We ran PBEsol ΔSCF on r2SCAN geometries on a pair made of a calcium-for-aluminum substitution and an oxygen vacancy in α-Al2O3 (No. 167) (charge -1, atom: Al with 5 O at 1.85 to 2.02 Å, 1.8 Å from the defect) (remark: such values missed their lab check, which had only other elements) and found that its Al 2p core-level shift relative to the perfect crystal is -1.18 eV.
We ran LC-ωPBE-D3(BJ)/SMD//B3LYP-D4 on the aqueous cleavage of the Ti-O bond of Ti(OH)3-OTi(OH)3 (a cluster model of TiO2) by HF (no further explicit waters, etchant at 1 mol/L, a path on which the metal first binds the new group) (remark: this method missed its lab check; the change with temperature is unreliable; the metal has fewer neighbors than in many solids, so may react far more easily than its film; the metal may hold too few waters; ωB97M-V's barriers on metals are below measured ones; forms with a further bridge, which can be much lower, were left out) and found that its log10 of the Eyring rate constant per bond (s⁻¹) at 80 °C and 1 M etchant is 3.4.
We ran RPBE ΔSCF on r2SCAN+rVV10 geometries on a Sn atom (bonded to 2 N, and to 2 Si of the surface) of intact adsorbed Sn(NMe2)4 on bare (001) surface of C54-TiSi2 (surface coverage 0.64 nm⁻²) (remark: its lab check passed, but had no case like this; the thin slab distorts; the surface is metastable, as it has a lower form; partly dissociated, with a bond stretched by over 18%; its calibration, in a metal, may not carry over; at best metastable, as a reacted form is lower) and found that its BE(Sn 3d5/2) relative to the Fermi edge with single-line experimental calibration is 485.69 eV.
We ran r2SCAN with a full core hole on an O atom (neighbours Ga at 1.83 Å (which has 4 O), Ga at 1.88 Å (4 O), Zn at 2.06 Å (4 O); 2.06 Å from the defect) at an O vacancy (charge +2; the missing O was bonded to 3 Ga; nearest metals Ga at 2.1 Å, Ga at 2.1 Å, Ga at 2.6 Å, Ga at 2.8 Å and Zn at 2.9 Å) in amorphous Ga-Zn mixed oxide with a molar Ga-to-Zn ratio of 2:1 (remark: such values missed their lab check; a learned potential made the glass) and found that its O K-edge NEXAFS onset shift referenced to the same atom without the defect is -0.25 eV and its O K-edge XAS centroid shift vs. the same atom in the defect-free structure is -0.36 eV.